{"compound": "Co3Ni4Cu", "space_group": "P4mm", "method": "PET-OMat-S (machine-learned potential)", "compression modulus [GPa]": 184}
{"compound": "Zr3Ni3Sb4", "space_group": "I-43d", "system": "at 7.5 gigapascals", "method": "HSEsol", "remark": "doubtful: the step to a band edge, which was taken from another method's bands, may not hold here", "calculated lowest direct band-gap energy E_dir [eV]": 0.999}
{"compound": "Sn3Si5Ge8", "space_group": "Cm", "system": "Cm chemical order, 29% hetero-pairs", "method": "revTPSS", "remark": "doubtful: it includes the strain energy of another functional's geometry", "E_form [eV atom⁻¹]": 0.07}
{"compound": "ThIr2Si2", "space_group": "P4/nmm", "system": "ε_biax = +3% in the (001) plane, all other strains zero", "method": "r²SCAN", "wavenumber of the lowest-lying optical phonon at the Brillouin zone centre (negative if imaginary) [cm-1]": 63.79}
{"compound": "NbW3S5Se3", "space_group": "Pm", "system": "+2.25% biaxial strain in the (001) plane, other dimensions held", "method": "GFN1-xTB (tight binding)", "density of states N(E) averaged over approximately EF ± 0.4 eV [states/eV per atom]": 0.365}
{"compound": "RuMoN2", "space_group": "R-3m", "method": "GGA-PBEsol", "cell volume per atom [Å^3/atom]": 9.6}
{"compound": "PdNiSi2", "space_group": "Pmn21", "system": "uniaxial strain ε = +1% along [001]", "method": "optB86b-vdW", "remark": "doubtful: the average over energy may be far from the value at the Fermi level itself, and can even change the other way", "density of states N(E) averaged over approximately EF ± 0.2 eV [states/eV per atom]": 0.297}
{"compound": "WTaS2Se2", "space_group": "P-6m2", "system": "+3.38% shear, axes [11-20] and [0001]", "method": "PBE+D3(BJ)", "mean nearest-neighbour distance [Å]": 2.500, "shortest center-to-vertex distance in the S coordination polyhedron [Å]": 2.434, "longest S bond length in the first coordination shell [Å]": 2.438}
{"compound": "GeSi3O8", "space_group": "Immm", "system": "+2.25% shear, axes [010] and [100]", "method": "PET-OMat-S (machine-learned potential)", "remark": "without LO-TO splitting", "highest optical phonon frequency at Γ [cm-1]": 877}
{"compound": "LaCeCu2Sn2", "space_group": "P-3m1", "method": "MACE-MPA-0 (machine-learned potential)", "cell volume per atom [Å^3/atom]": 24.4}
{"compound": "KLi2MnO3", "space_group": "Cmcm", "method": "PBE+U", "E_form [eV atom⁻¹]": -1.88}
{"compound": "Na3Cl2I", "space_group": "P-3m1", "system": "(0001)-plane biaxial strain: +1.6%", "method": "HSE06@PBE", "calculated lowest direct band-gap energy E_dir [eV]": 3.939}